Computed values

## dissociative ionization of gaseous Hf(NH2)3 to Hf(NH2)2⁺ + NH2 + 2e⁻ by electron impact
CCSD(T)//ωB97X-D3(BJ) results
remark: not checked against measurements
thermochemical onset at 0 K: 10.66 eV

## gas-phase ion-pair formation e⁻ + InCl(OiPr) → In(OiPr)⁺ + Cl⁻ + e⁻
CCSD(T)//ωB97X-D3(BJ) results
remark: not checked against measurements
thermochemical onset at 0 K: 6.76 eV

## reaction Lu(OH)(g) + e⁻ → Lu⁺(g) + OH(g) + 2e⁻
PBE0-D3(BJ)//ωB97X-D3(BJ) results
remark: not checked against measurements
thermochemical onset at 0 K: 11.39 eV

## the gas-phase dissociative ionization e⁻ + n-C6H14 → CH3CH2CHCH2CH2CH3⁺ + H + 2 e⁻, parent molecule: hexane
ωB97M-V//ωB97X-D3(BJ) results
thermochemical onset at 0 K: 11.03 eV

## PtO(g) + e⁻ → Pt(g) + O⁻(g)
ωB97M-V//ωB97X-D3(BJ) results
remark: not checked against measurements; unsure, as CCSD(T) disagrees; includes a large, rough spin-orbit shift; a ground state's spin is unsure
thermochemical onset at 0 K: 2.20 eV

## gas-phase DEA channel GaH2(NH2) + e⁻ → GaH2 + NH2⁻
CCSD(T)//ωB97X-D3(BJ) results
remark: not checked against measurements
thermochemical onset at 0 K: 3.32 eV

## gas-phase dissociative ionization e⁻ + As(vinyl) → As + C2H3⁺ + 2 e⁻
r2SCAN-D4//ωB97X-D3(BJ) results
remark: not checked against measurements
thermochemical onset at 0 K: 11.61 eV

## gas-phase dissociative ionization e⁻ + BCl3(OMe2) → BCl2(OMe2)⁺ + Cl + 2 e⁻
ωB97M-V//ωB97X-D3(BJ) results
remark: not checked against measurements
thermochemical onset at 0 K: 10.12 eV

## the gas-phase dissociative ionization e⁻ + AlH(NHtBu) → AlH⁺ + NHtBu + 2 e⁻
B2GP-PLYP-D3(BJ)//ωB97X-D3(BJ) results
remark: not checked against measurements
thermochemical onset at 0 K: 10.98 eV

## the gas-phase dissociative ionization e⁻ + MgH(OH) → Mg(OH)⁺ + H + 2 e⁻
ωB97M-V//ωB97X-D3(BJ) results
remark: not checked against measurements
thermochemical onset at 0 K: 10.41 eV

## the gas-phase ion-pair formation e⁻ + TiOF2 → TiOF⁺ + F⁻ + e⁻
B2GP-PLYP-D3(BJ)//ωB97X-D3(BJ) results
remark: not checked against measurements
thermochemical onset at 0 K: 10.69 eV

## gas-phase dissociative ionization e⁻ + BMe3(PH3) → BMe2(PH3)⁺ + CH3 + 2 e⁻
r2SCAN-D4//ωB97X-D3(BJ) results
remark: not checked against measurements
thermochemical onset at 0 K: 8.86 eV

## gas-phase dissociative ionization e⁻ + SiH3Ph → SiH3⁺ + Ph + 2 e⁻
r2SCAN-D4//ωB97X-D3(BJ) results
remark: not checked against measurements
thermochemical onset at 0 K: 12.14 eV

## the gas-phase dissociative ionization e⁻ + Mo(CO)2 → Mo(CO) + CO⁺ + 2 e⁻
ωB97M-V//ωB97X-D3(BJ) results
remark: not checked against measurements; a ground state's spin is unsure
thermochemical onset at 0 K: 15.81 eV

## gas-phase DEA channel Rh(CO)(NO) + e⁻ → Rh(CO) + NO⁻
PBE0-D3(BJ)//ωB97X-D3(BJ) results
remark: not checked against measurements
thermochemical onset at 0 K: 2.10 eV

## the gas-phase dissociative ionization e⁻ + TaMe3 → TaMe2 + CH3⁺ + 2 e⁻
B2GP-PLYP-D3(BJ)//ωB97X-D3(BJ) results
remark: not checked against measurements; a ground state's spin is unsure; spin-contaminated
thermochemical onset at 0 K: 12.89 eV

## gas-phase dissociative electron attachment e⁻ + c-C4H2F6 → C4H2F5 (SMILES F[C]1CC(F)(F)C1(F)F) + F⁻, parent molecule: 1,1,2,2,3,3-hexafluorocyclobutane
PBE0-D3(BJ)//ωB97X-D3(BJ) results
remark: not checked against measurements
thermochemical onset at 0 K: 1.66 eV

## gas-phase dissociative ionization e⁻ + n-C3F7 → C2F5⁺ + CF2 + 2 e⁻, parent molecule: heptafluoropropyl radical
r2SCAN-D4//ωB97X-D3(BJ) results
remark: not checked against measurements
thermochemical onset at 0 K: 11.73 eV

## the gas-phase dissociative ionization e⁻ + CFCl → CCl⁺ + F + 2 e⁻
B2GP-PLYP-D3(BJ)//ωB97X-D3(BJ) results
remark: this method's mean absolute error is over its lab check's limit
thermochemical onset at 0 K: 13.73 eV

## the gas-phase ion-pair formation e⁻ + GeHFCl2 → GeHCl2⁺ + F⁻ + e⁻
B2GP-PLYP-D3(BJ)//ωB97X-D3(BJ) results
remark: not checked against measurements
thermochemical onset at 0 K: 10.07 eV

## dissociative ionization of gaseous OCH2CF3 to CF3⁺ + HCHO + 2e⁻ by electron impact, parent molecule: 2,2,2-trifluoroethoxyl radical
PBE0-D3(BJ)//ωB97X-D3(BJ) results
remark: not checked against measurements
thermochemical onset at 0 K: 10.01 eV

## gas-phase dissociative electron attachment e⁻ + SbCl2(OEt) → SbCl2 + OEt⁻
CCSD(T)//ωB97X-D3(BJ) results
remark: not checked against measurements
thermochemical onset at 0 K: 1.58 eV

## gas-phase dissociative electron attachment e⁻ + Ta(NEt)H3 → TaH3⁻ + NEt
B2GP-PLYP-D3(BJ)//ωB97X-D3(BJ) results
remark: not checked against measurements
thermochemical onset at 0 K: 6.12 eV

## gas-phase ion-pair formation e⁻ + EtNH2 → NH2CH2CH2⁺ (rearranged) + H⁻ + e⁻, parent molecule: ethylamine
B2GP-PLYP-D3(BJ)//ωB97X-D3(BJ) results
remark: not checked against measurements
thermochemical onset at 0 K: 8.92 eV

## gas-phase dissociative electron attachment e⁻ + 1,4-C6H4F2 → C6H4F⁻ (SMILES Fc1cc[c]cc1) + F, parent molecule: 1,4-difluorobenzene
CCSD(T)//ωB97X-D3(BJ) results
remark: not checked against measurements
thermochemical onset at 0 K: 4.05 eV

## dipolar dissociation (DD) channel e⁻ + SiF3(OAc) → F⁻ + [SiF2(OAc)]⁺ + e⁻ (gas phase)
r2SCAN-D4//ωB97X-D3(BJ) results
remark: not checked against measurements
thermochemical onset at 0 K: 10.07 eV

## gas-phase ion-pair formation e⁻ + AlCl2(NHMe) → AlCl2⁻ + NHMe⁺ (rearranged) + e⁻
CCSD(T)//ωB97X-D3(BJ) results
remark: not checked against measurements
thermochemical onset at 0 K: 7.93 eV

## gas-phase dissociative ionization e⁻ + FeCpMe(CO) → FeCp(CO) + CH3⁺ + 2 e⁻
r2SCAN-D4//ωB97X-D3(BJ) results
remark: not checked against measurements
thermochemical onset at 0 K: 12.02 eV

## the gas-phase dissociative ionization e⁻ + Nb(NtBu)Br2 → Nb(NtBu)Br⁺ + Br + 2 e⁻
r2SCAN-D4//ωB97X-D3(BJ) results
remark: not checked against measurements
thermochemical onset at 0 K: 11.09 eV

## the gas-phase dissociative electron attachment e⁻ + SiF3Br → SiF3 + Br⁻
CCSD(T)//ωB97X-D3(BJ) results
remark: not checked against measurements
thermochemical onset at 0 K: 0.99 eV

## dissociative ionization of gas-phase SiO(OH) by electron impact to give Si(OH)⁺ + O + 2e⁻
PBE0-D3(BJ)//ωB97X-D3(BJ) results
remark: not checked against measurements
thermochemical onset at 0 K: 12.36 eV

## gas-phase dissociative ionization e⁻ + SnCl3(SMe) → SnCl2(SMe) + Cl⁺ + 2 e⁻
r2SCAN-D4//ωB97X-D3(BJ) results
remark: not checked against measurements
thermochemical onset at 0 K: 16.50 eV